DFT results

- wurtzite GaN, calcium–magnesium complex (CaGa–MgGa): HSE06 (remark: the host may rearrange around Ca_Ga–Mg_Ga(+1)) binding energy of the complex for Fermi level at the valence band maximum (> 0 is attractive) 0.74 eV
- CaY2O4(311) [#227], terminated by a half layer of Y over 3 O: r2SCAN perpendicular relaxation of the outermost yttrium atoms away from the slab's central plane -0.05 Å
- Sr6CaZr(BO3)6 [R-3], Al on Zr's site: r2SCAN with HSE06 band edges (remark: further charges may be stable) zero-phonon line (ZPL) for electron capture at q = 0 4.54 eV, reorganization energy for electron capture by the q = 0 defect 1.40 eV, average phonon energy ⟨ħω⟩ for electron trapping at a defect of charge 0 79 meV, Huang–Rhys factor (lower bound) for electron capture in the 0 charge state 17.8, classical electron capture barrier ΔE_b (initial charge 0) 1.75 eV, photoluminescence peak energy for radiative recombination of a conduction-band electron with the defect in charge state 0 3.14 eV
- Cu2CdSnTe3Se(010) [#8], terminated by CdSnTeSe over Cu, from the bulk band edges: HSE06 electron affinity χ 4.64 eV
- K5AuP2 [#194], vacant potassium site (VK), defect at 4f (1/3, 2/3, 0.05), optimal synthesis conditions for its formation: r2SCAN+rVV10 with HSE06 band edges (remark: further charges may be stable) ΔE_f(q = -1) with the Fermi energy at the VBM 1.10 eV
- Li2Sn(OH)6(001) [#14], terminated by H over O: r2SCAN perpendicular relaxation of the outermost hydrogen atoms away from the slab's central plane 0.06 Å
- CdZn3Se4(110) [#215], terminated by CdZnSe2 over Se, from the bulk band edges: r2SCAN electron affinity χ 4.33 eV
- rutile SnO2, nitrogen substitutional on oxygen (NO): r2SCAN (remark: N_O(+5) can rearrange into a lower defect; N_O(+5) may not be converged; N_O(+4) may not be converged; the host may rearrange around N_O(+4); the host may rearrange around N_O(+5)) transition level ε(5+/4+) measured from the VBM -0.57 eV